r2SCAN on r2SCAN+rVV10 geometries predicts that a surface Cu atom (bonded to 8 Cu, and to N of the adsorbate; 0.2 Å above the adsorbate-free surface's top heavy atom; one of 3 alike) beside the adsorbed product of the step Ti(NMe2)4 → Ti(NMe2)3* + NMe2* on pristine Cu(100) (areal coverage of 0.99 per square nanometer) (remark: the product may have lower forms) has a Bader effective charge of copper in the ground state of 0.20 e, a Bader atomic charge q(Cu) in the core-hole final state, hole charge counted of 0.68 e and a spread of the Cu 2p3/2 initial-state shifts across like atoms (highest minus lowest) of 0.21 eV.